compound & symmetry & method & result \\
\hline
Cs5As2Br2 & Cmce & r2SCAN+rVV10 & Br 4p orbital occupancy per atom 5.8; occupied Br 4p band centre relative to the VBM -4.21 eV \\
rhombohedral Cr$_6$GaAs & R$\bar{3}$, #148 & r2SCAN & Cr 3d orbital occupancy per atom 5.0; occupied Cr 3d band centre relative to E$_F$ -2.53 eV; Ga 4s orbital occupancy per atom 1.2; occupied Ga 4s band centre relative to E$_F$ -7.78 eV; Ga 4p orbital occupancy per atom 2.8; occupied Ga 4p band centre relative to E$_F$ -3.39 eV \\
triclinic ScU$_3$O$_{10}$ & P$\bar{1}$, #2 & r2SCAN+U & O 2p orbital occupancy per atom 4.5; occupied O 2p band centre relative to the VBM -3.33 eV \\
C6H4N2S2 & P21/c & r2SCAN+rVV10 & S 3p orbital occupancy per atom 3.8; occupied S 3p band centre relative to the VBM -3.62 eV \\